First-principles data

DFT-LDA run on NbMo3Se7Te (P3m1), -2% biaxial strain in the (0001) plane finished: DOS within ~0.4 eV of E_F = 0.302 states/eV per atom
OFR2 run on Cu3AsS4 (No. 7) finished: DOS within ~0.4 eV of E_F = 0.617 states/eV per atom
DFT (PBEsol) run on Co2NiIn3 (No. 139), I4/mmm-type order, 67% pairs of dissimilar atoms finished: DOS within ~0.4 eV of E_F = 0.721 states/eV per atom, spin polarization near the Fermi level = -16.54 %, maximum spin magnetic moment on a single atom = 0.663 Bohr magnetons, energy relative to the P4/mmm ordering = 6.432 meV per atom
optB88-vdW run on TaS2 (Fmm2), started as Fmm2 finished: DOS within ~0.4 eV of E_F = 0.642 states/eV per atom
DFT (r2SCAN) run on Ni2Cu4Al7Sn (No. 6) finished: DOS within ~0.4 eV of E_F = 0.272 states/eV per atom
mBEEF run on Zr3Nb5Si8 (Pm) finished: DOS within ~0.4 eV of E_F = 0.466 states/eV per atom
DFT-LDA run on hafnium dodecaboride (No. 225) finished: DOS within ~0.4 eV of E_F = 0.097 states/eV per atom
HSEsol run on La2Pt8NiPd (P6/mmm) finished: DOS within ~0.4 eV of E_F = 0.541 states/eV per atom
rVV10 run on NbW3Se7Te (P3m1), -3% uniaxial strain along [1-100] finished: DOS within ~0.4 eV of E_F = 0.274 states/eV per atom, ΔE vs. the undeformed cell = 7.004 meV per atom, tension-positive uniaxial stress = -3.317 GPa
optB88-vdW run on Ti12Cu3Ni (No. 139), ε = +2% along [110], all other strain components zero finished: DOS within ~0.4 eV of E_F = 1.120 states/eV per atom
DFT (PBEsol) run on TaRh (Pmma) finished: DOS within ~0.4 eV of E_F = 0.807 states/eV per atom, Hill-averaged shear modulus G_H = 84.09 GPa, E_VRH = 227.8 GPa, VRH Poisson's ratio = 0.354, polycrystalline longitudinal sound velocity = 4.932 km s⁻¹, polycrystalline transverse sound velocity = 2.343 km s⁻¹
r2SCAN+D3(BJ) run on arsenic dioxide (No. 53), pressure: 3 GPa finished: DOS within ~0.4 eV of E_F = 0.019 states/eV per atom
DFT (PBEsol) run on Ca2Ni6Cu3Ag (No. 44), uniaxial strain ∥ [001]: -1.5% finished: DOS within ~0.4 eV of E_F = 0.982 states/eV per atom, ΔE vs. the undeformed cell = 1.544 meV per atom, tension-positive uniaxial stress = -2.372 GPa
DFT (r2SCAN) run on Ni5AuAgIn5 (No. 8) finished: DOS within ~0.4 eV of E_F = 0.454 states/eV per atom
rev-vdW-DF2 run on molybdenum(IV) telluride (No. 11) finished: DOS within ~0.4 eV of E_F = 0.382 states/eV per atom
DFT (PBEsol) run on Ti8Fe6IrPt (No. 139) finished: DOS within ~0.4 eV of E_F = 0.765 states/eV per atom